First-principles data

When a surface Ti atom (bonded to 5 O, and to N of the adsorbate; 0.6 Å below the adsorbate-free surface's top heavy atom) beside intact adsorbed SiMe3(NMe2) on bare (101) surface of anatase TiO2 (coverage 0.86 per nm²) is calculated with HSE06 ΔSCF on r2SCAN+rVV10 geometries (remark: its lab check passed, but had no case like this; less sure, as electrons probably drifted into a level that the hole pulls down; less sure for a transition metal in a compound), the core-level Ti 2p3/2 binding-energy shift (relative to the substrate's own line) is -0.09 eV.

When Mo at the W(001)/TiN(001) coincidence interface (one solute atom per 0.80 nm², matched at 8:9 surface cells, rotated by 45°, TiN strained by -0.2% and -0.2%) is calculated with DFT (PBEsol) (remark: the same calculation in r2SCAN missed its lab check; an idealized interface, with no sites tried inside the TiN), the Rice-Wang change in the work of separation per solute atom (negative if embrittling) (solute on the TiN fracture surface) is 4.86 eV.

We ran r2SCAN+rVV10 on a surface Hf atom (bonded to 5 O and N, and to P of the adsorbate; 1.3 Å below the adsorbate-free surface's top heavy atom) beside intact adsorbed PH3 on aminated monoclinic HfO2(001), with 3.8 bridging NH2 and 3.8 bridging OH per nm² (coverage 0.95 per nm²) (remark: the surface is metastable, as it has a lower form) and found that its shortest bond length Hf-O is 2.00 Å, its longest bond length Hf-O is 2.23 Å, its bond length Hf-N is 2.21 Å and its bond length Hf-P (to the adsorbate) is 2.98 Å.

We ran r2SCAN meta-GGA on Cu6Sn5 [C2/c] (η′-phase structure, axes b < c < a, β = 98°, in shear on (100) along [010], other stresses relaxed) (remark: not checked against measurements; earlier instabilities weren't tested) and found that its engineering shear strain at the peak stress is 19 %.